First-principles data

gaseous Mo(NtBu)2(NMe2)2, name: bis(tert-butylimido)bis(dimethylamido)molybdenum
functional: G0W0@ωB97X-D3(BJ)//ωB97X-D3(BJ)
remark: not checked against measurements
binding energy of occupied level 7 (counted from the highest, with levels of like energy grouped): 11.7 eV
binding energy of occupied level 8 (counted from the highest, with levels of like energy grouped): 12.1 eV
binding energy of occupied level 9 (counted from the highest, with levels of like energy grouped): 12.4 eV
binding energy of occupied level 10 (counted from the highest, with levels of like energy grouped): 12.7 eV
binding energy of occupied level 11 (counted from the highest, with levels of like energy grouped): 12.8 eV
binding energy of occupied level 12 (counted from the highest, with levels of like energy grouped): 12.9 eV

gaseous ScH(NHMe)2, name: hydridobis(methylamido)scandium
functional: G0W0@ωB97X-D3(BJ)//ωB97X-D3(BJ)
remark: not checked against measurements
binding energy of occupied level 7 (counted from the highest, with levels of like energy grouped): 14.3 eV
binding energy of occupied level 8 (counted from the highest, with levels of like energy grouped): 14.7 eV
binding energy of occupied level 9 (counted from the highest, with levels of like energy grouped): 15.6 eV
binding energy of occupied level 10 (counted from the highest, with levels of like energy grouped): 15.9 eV
binding energy of occupied level 11 (counted from the highest, with levels of like energy grouped): 21.2 eV
binding energy of occupied level 12 (counted from the highest, with levels of like energy grouped): 26.3 eV

gaseous SiH2(OH)2, name: dihydroxysilane
functional: G0W0@ωB97X-D3(BJ)//ωB97X-D3(BJ)
binding energy of occupied level 7 (counted from the highest, with levels of like energy grouped): 18.2 eV
binding energy of occupied level 8 (counted from the highest, with levels of like energy grouped): 19.7 eV

gaseous Se(SiH3)Cl, name: chloro(silyl)selenium
functional: G0W0@ωB97X-D3(BJ)//ωB97X-D3(BJ)
binding energy of occupied level 7 (counted from the highest, with levels of like energy grouped): 14.0 eV
binding energy of occupied level 8 (counted from the highest, with levels of like energy grouped): 18.2 eV

gaseous SiH2Me, name: dihydrido(methyl)silicon
functional: G0W0@ωB97X-D3(BJ)//ωB97X-D3(BJ)
remark: not checked against measurements
binding energy of occupied level 7 (counted from the highest, with levels of like energy grouped): 22.9 eV

gaseous Ag(dmae), name: (2-dimethylaminoethoxo)silver
functional: G0W0@ωB97X-D3(BJ)//ωB97X-D3(BJ)
remark: not checked against measurements
binding energy of occupied level 7 (counted from the highest, with levels of like energy grouped): 12.6 eV
binding energy of occupied level 8 (counted from the highest, with levels of like energy grouped): 13.1 eV
binding energy of occupied level 9 (counted from the highest, with levels of like energy grouped): 13.6 eV
binding energy of occupied level 10 (counted from the highest, with levels of like energy grouped): 14.1 eV
binding energy of occupied level 11 (counted from the highest, with levels of like energy grouped): 14.5 eV
binding energy of occupied level 12 (counted from the highest, with levels of like energy grouped): 15.9 eV

gaseous PH(NEtMe)2, name: bis(ethylmethylamino)phosphine
functional: G0W0@ωB97X-D3(BJ)//ωB97X-D3(BJ)
binding energy of occupied level 7 (counted from the highest, with levels of like energy grouped): 14.0 eV
binding energy of occupied level 8 (counted from the highest, with levels of like energy grouped): 14.5 eV
binding energy of occupied level 9 (counted from the highest, with levels of like energy grouped): 15.0 eV
binding energy of occupied level 10 (counted from the highest, with levels of like energy grouped): 15.3 eV
binding energy of occupied level 11 (counted from the highest, with levels of like energy grouped): 16.0 eV
binding energy of occupied level 12 (counted from the highest, with levels of like energy grouped): 16.5 eV

gaseous GaH2(NMe3), name: dihydrido(trimethylamine)gallium
functional: G0W0@ωB97X-D3(BJ)//ωB97X-D3(BJ)
remark: not checked against measurements
binding energy of occupied level 7 (counted from the highest, with levels of like energy grouped): 13.8 eV
binding energy of occupied level 8 (counted from the highest, with levels of like energy grouped): 14.1 eV
binding energy of occupied level 9 (counted from the highest, with levels of like energy grouped): 15.0 eV
binding energy of occupied level 10 (counted from the highest, with levels of like energy grouped): 16.9 eV
binding energy of occupied level 11 (counted from the highest, with levels of like energy grouped): 17.5 eV
binding energy of occupied level 12 (counted from the highest, with levels of like energy grouped): 20.7 eV

gaseous IrClBr, name: bromochloroiridium
functional: G0W0@ωB97X-D3(BJ)//ωB97X-D3(BJ)
remark: not checked against measurements
binding energy of occupied level 7 (counted from the highest, with levels of like energy grouped): 12.0 eV
binding energy of occupied level 8 (counted from the highest, with levels of like energy grouped): 12.2 eV
binding energy of occupied level 9 (counted from the highest, with levels of like energy grouped): 12.4 eV
binding energy of occupied level 10 (counted from the highest, with levels of like energy grouped): 12.5 eV
binding energy of occupied level 11 (counted from the highest, with levels of like energy grouped): 12.5 eV
binding energy of occupied level 12 (counted from the highest, with levels of like energy grouped): 14.1 eV

gaseous Mo(NMe2)3, name: tris(dimethylamido)molybdenum
functional: G0W0@ωB97X-D3(BJ)//ωB97X-D3(BJ)
remark: not checked against measurements
binding energy of occupied level 7 (counted from the highest, with levels of like energy grouped): 11.4 eV
binding energy of occupied level 8 (counted from the highest, with levels of like energy grouped): 11.8 eV
binding energy of occupied level 9 (counted from the highest, with levels of like energy grouped): 12.8 eV
binding energy of occupied level 10 (counted from the highest, with levels of like energy grouped): 13.5 eV
binding energy of occupied level 11 (counted from the highest, with levels of like energy grouped): 14.8 eV
binding energy of occupied level 12 (counted from the highest, with levels of like energy grouped): 15.1 eV

gaseous RhI(CO)3, name: tricarbonyliodorhodium
functional: G0W0@ωB97X-D3(BJ)//ωB97X-D3(BJ)
remark: not checked against measurements
binding energy of occupied level 7 (counted from the highest, with levels of like energy grouped): 11.5 eV
binding energy of occupied level 8 (counted from the highest, with levels of like energy grouped): 15.3 eV
binding energy of occupied level 9 (counted from the highest, with levels of like energy grouped): 16.7 eV
binding energy of occupied level 10 (counted from the highest, with levels of like energy grouped): 17.1 eV
binding energy of occupied level 11 (counted from the highest, with levels of like energy grouped): 17.6 eV
binding energy of occupied level 12 (counted from the highest, with levels of like energy grouped): 19.8 eV

gaseous Ni(O)H, name: hydridooxonickel
functional: G0W0@ωB97X-D3(BJ)//ωB97X-D3(BJ)
remark: not checked against measurements; a ground state's spin is unsure
binding energy of occupied level 7 (counted from the highest, with levels of like energy grouped): 12.5 eV
binding energy of occupied level 8 (counted from the highest, with levels of like energy grouped): 12.6 eV
binding energy of occupied level 9 (counted from the highest, with levels of like energy grouped): 13.0 eV
binding energy of occupied level 10 (counted from the highest, with levels of like energy grouped): 13.5 eV
binding energy of occupied level 11 (counted from the highest, with levels of like energy grouped): 13.8 eV
binding energy of occupied level 12 (counted from the highest, with levels of like energy grouped): 15.1 eV

gaseous SiMe(OH)3, name: trihydroxy(methyl)silane
functional: G0W0@ωB97X-D3(BJ)//ωB97X-D3(BJ)
binding energy of occupied level 7 (counted from the highest, with levels of like energy grouped): 14.6 eV
binding energy of occupied level 8 (counted from the highest, with levels of like energy grouped): 17.9 eV
binding energy of occupied level 9 (counted from the highest, with levels of like energy grouped): 19.3 eV

gaseous FeCl2, name: iron dichloride
functional: G0W0@ωB97X-D3(BJ)//ωB97X-D3(BJ)
remark: not checked against measurements
binding energy of occupied level 7 (counted from the highest, with levels of like energy grouped): 12.7 eV
binding energy of occupied level 8 (counted from the highest, with levels of like energy grouped): 13.3 eV
binding energy of occupied level 9 (counted from the highest, with levels of like energy grouped): 14.0 eV
binding energy of occupied level 10 (counted from the highest, with levels of like energy grouped): 14.4 eV
binding energy of occupied level 11 (counted from the highest, with levels of like energy grouped): 15.2 eV
binding energy of occupied level 12 (counted from the highest, with levels of like energy grouped): 15.7 eV

gaseous AlCl2(OH2), name: aquadichloroaluminium
functional: G0W0@ωB97X-D3(BJ)//ωB97X-D3(BJ)
remark: not checked against measurements
binding energy of occupied level 7 (counted from the highest, with levels of like energy grouped): 13.0 eV
binding energy of occupied level 8 (counted from the highest, with levels of like energy grouped): 13.8 eV
binding energy of occupied level 9 (counted from the highest, with levels of like energy grouped): 14.1 eV
binding energy of occupied level 10 (counted from the highest, with levels of like energy grouped): 16.1 eV
binding energy of occupied level 11 (counted from the highest, with levels of like energy grouped): 18.3 eV
binding energy of occupied level 12 (counted from the highest, with levels of like energy grouped): 21.5 eV

gaseous MoCl5(hmds), name: (bis(trimethylsilyl)amido)pentachloromolybdenum
functional: G0W0@ωB97X-D3(BJ)//ωB97X-D3(BJ)
remark: not checked against measurements
binding energy of occupied level 7 (counted from the highest, with levels of like energy grouped): 11.3 eV
binding energy of occupied level 8 (counted from the highest, with levels of like energy grouped): 11.5 eV
binding energy of occupied level 9 (counted from the highest, with levels of like energy grouped): 11.7 eV
binding energy of occupied level 10 (counted from the highest, with levels of like energy grouped): 12.4 eV
binding energy of occupied level 11 (counted from the highest, with levels of like energy grouped): 12.5 eV
binding energy of occupied level 12 (counted from the highest, with levels of like energy grouped): 13.6 eV

gaseous GeMe3(SiMe3), name: trimethyl(trimethylsilyl)germane
functional: G0W0@ωB97X-D3(BJ)//ωB97X-D3(BJ)
binding energy of occupied level 7 (counted from the highest, with levels of like energy grouped): 14.6 eV
binding energy of occupied level 8 (counted from the highest, with levels of like energy grouped): 14.9 eV
binding energy of occupied level 9 (counted from the highest, with levels of like energy grouped): 16.5 eV

gaseous CrO2H2, name: dihydridodioxochromium
functional: G0W0@ωB97X-D3(BJ)//ωB97X-D3(BJ)
remark: not checked against measurements
binding energy of occupied level 7 (counted from the highest, with levels of like energy grouped): 15.2 eV
binding energy of occupied level 8 (counted from the highest, with levels of like energy grouped): 15.5 eV
binding energy of occupied level 9 (counted from the highest, with levels of like energy grouped): 29.5 eV

gaseous Mn(O2CH)2, name: bis(formato)manganese
functional: G0W0@ωB97X-D3(BJ)//ωB97X-D3(BJ)
remark: not checked against measurements
binding energy of occupied level 7 (counted from the highest, with levels of like energy grouped): 12.9 eV
binding energy of occupied level 8 (counted from the highest, with levels of like energy grouped): 13.4 eV
binding energy of occupied level 9 (counted from the highest, with levels of like energy grouped): 13.5 eV
binding energy of occupied level 10 (counted from the highest, with levels of like energy grouped): 13.6 eV
binding energy of occupied level 11 (counted from the highest, with levels of like energy grouped): 15.8 eV
binding energy of occupied level 12 (counted from the highest, with levels of like energy grouped): 16.5 eV